Computed values

the potassium cobalt manganese oxide K₂CoMnO₄ in I-4, #82 was studied in r2SCAN meta-GGA, where its largest atomic magnetic moment equals 2.81 μ_B, its μ_0M equals 0.00 T and its Fermi-level spin polarization magnitude equals 100 %. the barium lanthanum copper oxide BaLaCuO₄ in I4mm, #107 was studied in r2SCAN meta-GGA, where its largest atomic magnetic moment equals 0.74 μ_B, its μ_0M equals 0.00 T and its energy gain of the FM state over the most stable alternative spin configuration equals -142 meV per magnetic atom. Within r2SCAN meta-GGA, the chromium tin oxide Cr₂SnO₆ in P4₂/mnm, #136 is found to have a largest atomic magnetic moment of 1.80 μ_B, a μ_0M of 0.50 T, a Fermi-level spin polarization magnitude of 100 % and an energy gain of the FM state over the most stable alternative spin configuration of 36 meV per magnetic atom. Within r2SCAN+U+rVV10, the silver palladium molybdenum chloride AgPdMoCl₆ in P312, #149 is found to have a largest atomic magnetic moment of 2.15 μ_B, a μ_0M of 0.00 T and an energy gain of the FM state over the most stable alternative spin configuration of -44 meV per magnetic atom.